DFT results

crystal; space group; system; functional; calculated energy gap between occupied and unoccupied states [eV]
InAlAsSb; P3m1; neutral Al antisite on the Sb site, 36-atom simulation cell; HSE06; 0.000